LDA gives Bi substituting for Te in NaInSeTe (Cc) (1 in 8) (remark: doubtful: it includes the strain energy of another functional's geometry) an energy of substitution of 1.5 eV.
LDA predicts that Cu2Co2TiSnSe8 (C2/m) has a N(E) within ~0.4 eV of EF of 0.548 states/eV per atom.
r²SCAN+SOC predicts that Pb substituting for In (3-fold site) in In2S (R-3m) (1 in 16) has an energy of substitution of 0.5 eV.
WC predicts that a (110) slab of MnCo3Al4 intermetallic (P4/mmm) (thickness t = 4.0 Å) (remark: doubtful) has a spin polarisation near the Fermi level of -40.51 %.
HSE06+D3(BJ) predicts that S-site Cl (Cl_S) (site 2 of 5) in Hf2Sn2S5Se3 (Pm) (1/10 substitution) has a calculated widest gap in the density of states around EF of 1.282 eV and a calculated ε(lowest unoccupied) − ε(highest occupied) of 0.000 eV.
r²SCAN+D3(BJ) gives Ga-site In (In_Ga) in GaAl3N2P2 (P3m1) (1/4 substitution) an energy of substitution of 0.4 eV.
r²SCAN predicts that the titanium silicide Ti8Si (I4/mmm) has a N(E) within ~0.2 eV of EF of 1.163 states/eV per atom.
LDA gives a (010) slab of calcium tin telluride CaSn2Te3 (Immm) (thickness t = 9.4 Å) a calculated lowest direct bandgap of 0.776 eV.
SCAN+rVV10 gives neutral Li at an interstitial site (Li_i) in magnesium mercury zinc sulfide MgHgZn4S6 (P3m1) (36-atom simulation cell, with respect to the elemental phases) (remark: doubtful: it includes the strain energy of another functional's geometry) an E_form of 0.0 eV.
r²SCAN predicts that Au-site Pt (Pt_Au) (site 2 of 3) in Sr2Au4InSn3 intermetallic (C222) (1/12 substitution) has an a of 6.604 Å, a unit-cell parameter b of 6.590 Å, a c of 11.40 Å, an average nearest-neighbor distance at the 4-coordinate dopant site of 2.666 Å and a relative change in mean atomic volume of -0.491 %.
HSE06 predicts that S substituting for Se in Mg2CuGaSe4 (I-42m) (1 in 20) has an a of 5.795 Å, a c of 11.48 Å, an average nearest-neighbor distance at the 4-coordinate dopant site of 2.400 Å and a relative change in mean atomic volume of -0.768 %.
PBEsol predicts that a (010) slab of Li5NBr2 (Immm) (thickness t = 14.9 Å) has an IP of 3.1 eV.
DD-r²SCANH gives a neutral missing Bi atom (v_Bi) in cesium bismuth chloride Cs2BiCl5 (I4mm) (supercell size: 32 atoms) a calculated ε(lowest unoccupied) − ε(highest occupied) of 3.078 eV, a net spin magnetisation per cell of 1 μ_B and a maximum local spin moment of 0.305 μ_B.
r²SCAN+D3(BJ) gives Si substituting for As in Ga4N2PAs (Amm2) (1 in 6) (remark: doubtful) an energy of substitution of 1.6 eV.
LDA predicts that a (110) slab of WRh intermetallic (P4/mmm) (thickness t = 9.7 Å) has a N(E) within ~0.2 eV of EF of 0.868 states/eV per atom.
PET-MAD-S 1.6 (machine-learned potential) predicts that the barium strontium yttrium fluoride BaSrY2F10 (C2/m) has a heat of formation of -4.3 eV atom⁻¹.
r²SCAN predicts that a neutral W-on-Sc antisite in Ra2ScWO6 (Fm-3m) (40-atom cell, from the pure elements) has an E_form of 6.0 eV.
PBEsol gives YScSi3Ge3 (C2/m) a V/N of 18 Å³/atom.
PBEsol predicts that Ti-site Bi (Bi_Ti) (14-fold site) in Ti2Ni intermetallic (Fd-3m) (1/16 substitution) has an energy of substitution of 0.1 eV.
SevenNet-0 (machine-learned potential) predicts that the (001) surface of IrNi (I41/amd) (11.2 Å film) has a γ_surf of 2.4 J m⁻².
r²SCAN-L gives a neutral Zr vacancy in ZrMoS2Te2 (P3m1) (24-atom cell, from the pure elements) (remark: doubtful: it includes the strain energy of another functional's geometry) an E_form of 3.7 eV.
PBEsol predicts that Ge-site Al (Al_Ge) (next to 4 Ir and 2 Pt) in iridium platinum germanide Ir3PtGe4 (Pm) (1/16 substitution) has an energy of substitution of -0.4 eV.
HSE06 predicts that Cl-site Se (Se_Cl) in Sr2HFCl2 (P-4m2) (1/16 substitution) has a calculated widest gap in the density of states around EF of 3.479 eV, a calculated ε(lowest unoccupied) − ε(highest occupied) of 1.420 eV and a net spin magnetisation per cell of 1 μ_B.
HSE06 gives Pd-site Ag (Ag_Pd) in potassium sodium palladium selenide KNaPdSe2 (Cmc21) (1/6 substitution) (remark: doubtful: it includes the strain energy of another functional's geometry) an energy of substitution of 1.4 eV.
r²SCAN+D4 predicts that Ba-site Rb (Rb_Ba) in BaMgB2O5 (C2) (1/6 substitution) (remark: doubtful: it includes the strain energy of another functional's geometry) has an energy of substitution of 5.4 eV.
WC gives a (010) slab of CaPtGa2 intermetallic (Cmcm) (thickness t = 10.1 Å) (remark: doubtful: it includes the strain energy of another functional's geometry) a γ_surf of 1.0 J m⁻².
r²SCAN predicts that Ta3Au2 (I4/mmm) has a V/N of 18 Å³/atom.
PBEsol gives the indium gallium arsenide In2GaAs3 (Pm) a calculated ε(lowest unoccupied) − ε(highest occupied) of 0.000 eV.
LDA gives a neutral Cu vacancy (site 2 of 4) in Mg3YCu8 (Cm) (36-atom cell, from the pure elements) (remark: doubtful: it includes the strain energy of another functional's geometry) an E_form of 1.6 eV.
AM05 gives Ba2YInAg2S2Se4 (C2/m) a calculated band-gap energy of 0.5 eV.
r²SCAN predicts that Si3Ge5 (Cm) has a calculated band-gap energy of 0.5 eV.
r²SCAN gives a neutral Ga antisite on the P site (Ga_P) (site 3 of 3) in indium gallium phosphide In3Ga2P5 (C2) (supercell size: 30 atoms) a mean outward NN displacement Δr around the defect of 0.052 Å and a maximum atomic displacement in the host lattice of 0.117 Å.